First-principles data

PBEsol predicts that uranium rhodium germanide (URh2Ge2) in #129 (remark: not the ground state) has a length of lattice vector a of 4.129 Å, a length of lattice vector c of 10.01 Å, a density of 11.47 g/cc, an average nearest-neighbor distance ⟨d<sub>NN</sub>⟩ of 2.555 Å and a smallest interatomic separation of 2.372 Å.
MS-B86bl predicts that the (010) surface of Ba2AgCu in P21/m (9.3 Å film) has a work function φ of 2.3 eV.
r2SCAN gives Ta<sub>5</sub>VC<sub>3</sub> in P3m1, No. 156 an electronic DOS in a window of about ±0.4 eV centered on the Fermi energy of 0.302 states/eV per atom.
HISS predicts that Fe<sub>4</sub>Co<sub>3</sub>Pd(100) surface in I4/mmm, No. 139 (3.8 Å thick film) (remark: doubtful: it includes the strain energy of another functional's geometry) has a surface energy γ of 1.9 J m-2.
r2SCAN predicts that a Sn<sub>Si</sub> center in SrAuSi in P-6m2, No. 187 (1 in every 8 substituted) (remark: doubtful) has a substitution energy E<sub>sub</sub> of -0.1 eV.
PBEsol gives In<sub>2</sub>Ga<sub>4</sub>P<sub>5</sub>Sb in Cm, No. 8 a calculated width of the largest electronic gap close to E<sub>F</sub> of 0.423 eV and a calculated energy gap between occupied and unoccupied states of 0.423 eV.
PBEsol gives a V<sub>Nb</sub><sup>0</sup> center in NbSi in P2<sub>1</sub>3, No. 198 (32-atom supercell) an electronic DOS in a window of about ±0.4 eV centered on the Fermi energy of 0.597 states/eV per atom.
r2SCAN predicts that Au<sub>6</sub>Ag<sub>5</sub>Ge(001) surface in Immm, No. 71 (12.2 Å thick film) (remark: doubtful: the k-mesh, or the interpolation on it, may be too coarse) has a work function φ of 4.6 eV.